DFT results

A P substitutional on S (P_{S}) in trigonal Sn₃S₂Se₄ (P3̄m1, #164) (12.5% P) was studied in r²SCAN+D3(BJ), where its lattice constant a equals 3.792 Å, its unit-cell parameter c equals 18.13 Å, its mean dopant-site bond length (CN = 3) equals 2.590 Å and its atomic volume change ΔΩ/Ω0 equals -0.362 %.